{"formula": "LaYAl2O6", "sg": "I-42m", "xc": "PBE", "hole conductivity effective mass (directional harmonic mean) [mₑ]": 1.078}
{"formula": "BaSrTi2O6", "sg": "Imm2", "case": "+1.2% biaxial strain in the (010) plane", "xc": "PBE", "hole conductivity effective mass (directional harmonic mean) [mₑ]": 1.336, "energy relative to the unstrained structure [meV atom⁻¹]": 1.400, "mean in-plane stress σ∥ (positive = tensile) [GPa]": 1.611}
{"formula": "PbFCl-type SrFCl", "case": "-1.2% biaxial strain in the (001) plane", "xc": "PBE", "hole conductivity effective mass (directional harmonic mean) [mₑ]": 1.636, "energy relative to the unstrained structure [meV atom⁻¹]": 1.236, "mean in-plane stress σ∥ (positive = tensile) [GPa]": -0.813}
{"formula": "NaLi5P2", "sg": "P3m1", "xc": "PBEsol", "remark": "doubtful", "hole conductivity effective mass (directional harmonic mean) [mₑ]": 0.610}
{"formula": "Hf2SnGeO8", "sg": "Cmmm", "case": "+1% biaxial strain in the (001) plane, other dimensions held", "xc": "PBEsol", "hole conductivity effective mass (directional harmonic mean) [mₑ]": 1.763, "energy relative to the unstrained structure [meV atom⁻¹]": 2.881, "mean in-plane stress σ∥ (positive = tensile) [GPa]": 4.357}
{"formula": "MgIr2O4", "sg": "Fd-3m", "xc": "PBEsol", "remark": "doubtful", "hole conductivity effective mass (directional harmonic mean) [mₑ]": 5.657}
{"formula": "NaCuTa2O6", "sg": "R3", "case": "at 2 GPa", "xc": "PBE", "remark": "doubtful", "hole conductivity effective mass (directional harmonic mean) [mₑ]": 3.779}
{"formula": "Zn4Se2STe", "sg": "Pm", "xc": "PBE+D4", "hole conductivity effective mass (directional harmonic mean) [mₑ]": 0.241}
{"formula": "MgCd2Zn3O6", "sg": "P3m1", "case": "+2% biaxial strain in the (0001) plane", "xc": "PBE+D3(BJ)", "remark": "doubtful: the gap is so narrow that the bands may be inverted", "hole conductivity effective mass (directional harmonic mean) [mₑ]": 0.507}
{"formula": "GeBi2Sb2I2", "sg": "R-3m", "case": "-0.8% biaxial strain in the (0001) plane", "xc": "rev-vdW-DF2", "hole conductivity effective mass (directional harmonic mean) [mₑ]": 0.061, "energy relative to the unstrained structure [meV atom⁻¹]": 0.980, "mean in-plane stress σ∥ (positive = tensile) [GPa]": -0.559}
{"formula": "orthorhombic SiSe2", "sg": "Ibam", "case": "+1.5% biaxial strain in the (100) plane", "xc": "GLLB-SC", "hole conductivity effective mass (directional harmonic mean) [mₑ]": 1.384}
{"formula": "Ga3AlO6", "sg": "R3", "case": "+2% biaxial strain in the (0001) plane", "xc": "PBE", "hole conductivity effective mass (directional harmonic mean) [mₑ]": 1.735, "energy relative to the unstrained structure [meV atom⁻¹]": 10.23, "mean in-plane stress σ∥ (positive = tensile) [GPa]": 8.629}
{"formula": "HfTiO4", "sg": "Pmn21", "case": "at 2 GPa", "xc": "PBE", "hole conductivity effective mass (directional harmonic mean) [mₑ]": 2.087}
{"formula": "SnO", "sg": "Cmc2_1", "case": "at 1 GPa", "xc": "SCAN", "hole conductivity effective mass (directional harmonic mean) [mₑ]": 0.881}
{"formula": "In3GaO6", "sg": "R3", "case": "-2.4% biaxial strain in the (0001) plane", "xc": "SCAN", "remark": "doubtful", "hole conductivity effective mass (directional harmonic mean) [mₑ]": 2.402}
{"formula": "Al3P2As", "sg": "P3m1", "xc": "PBE", "hole conductivity effective mass (directional harmonic mean) [mₑ]": 0.309, "isotropic shear modulus μ (Hill approximation) [GPa]": 44.57, "modulus of elasticity (Hill average) [GPa]": 112.2, "elastic modulus C11 [GPa]": 144.9, "elastic modulus C12 [GPa]": 47.86}
{"formula": "Al4P3As", "sg": "R3m", "xc": "WC", "hole conductivity effective mass (directional harmonic mean) [mₑ]": 0.382}
{"formula": "NaLaHf2O6", "sg": "P4/mmm", "xc": "PBEsol", "remark": "doubtful", "hole conductivity effective mass (directional harmonic mean) [mₑ]": 1.280}
{"formula": "CoSbS", "sg": "P2_13", "xc": "PW91", "hole conductivity effective mass (directional harmonic mean) [mₑ]": 0.560}
{"formula": "MnSiCO", "sg": "Cm", "case": "+1.5% biaxial strain in the (001) plane, other dimensions held", "xc": "PBE", "hole conductivity effective mass (directional harmonic mean) [mₑ]": 1.224, "max. atomic spin moment ms [Bohr magnetons]": 4.106, "energy relative to the unstrained structure [meV atom⁻¹]": 5.504, "mean in-plane stress σ∥ (positive = tensile) [GPa]": 5.271}
{"formula": "Ge3Si3N8", "sg": "C2", "xc": "LDA", "remark": "doubtful", "hole conductivity effective mass (directional harmonic mean) [mₑ]": 1.387}
{"formula": "MgHgZn3S5", "sg": "R3m", "xc": "PBE+D3", "remark": "doubtful: the cell isn't fully relaxed", "hole conductivity effective mass (directional harmonic mean) [mₑ]": 0.476}
{"formula": "Ta3VO10", "sg": "Pm", "xc": "PBE", "hole conductivity effective mass (directional harmonic mean) [mₑ]": 3.012}
{"formula": "GeSe", "case": "sheet", "xc": "rVV10", "hole conductivity effective mass (directional harmonic mean) [mₑ]": 0.246}
{"formula": "La3YO6", "sg": "Cm", "xc": "r²SCAN+rVV10", "remark": "doubtful", "hole conductivity effective mass (directional harmonic mean) [mₑ]": 2.162}
{"formula": "Mg2CdZn2O5", "sg": "R3m", "xc": "mBJ", "hole conductivity effective mass (directional harmonic mean) [mₑ]": 1.463}
{"formula": "cubic perovskite SrHfO3", "xc": "SCAN", "remark": "doubtful", "hole conductivity effective mass (directional harmonic mean) [mₑ]": 1.302}
{"formula": "CsTlBr2", "sg": "P-3m1", "xc": "SCAN", "hole conductivity effective mass (directional harmonic mean) [mₑ]": 1.566}
{"formula": "Hf2TiGeO8", "sg": "P2", "case": "-1.5% uniaxial strain along [001]", "xc": "PBEsol", "remark": "doubtful", "hole conductivity effective mass (directional harmonic mean) [mₑ]": 2.390}
{"formula": "Mg2GeZnO4", "sg": "P4mm", "xc": "PBE", "hole conductivity effective mass (directional harmonic mean) [mₑ]": 1.537}
{"formula": "CuBr", "case": "2D sheet", "xc": "PBE", "remark": "doubtful", "hole conductivity effective mass (directional harmonic mean) [mₑ]": 1.556}
{"formula": "LaLuAl2O6", "sg": "P-3m1", "case": "+2.25% biaxial strain in the (11-20) plane", "xc": "PBE", "hole conductivity effective mass (directional harmonic mean) [mₑ]": 1.893, "energy relative to the unstrained structure [meV atom⁻¹]": 8.029, "mean in-plane stress σ∥ (positive = tensile) [GPa]": 4.634}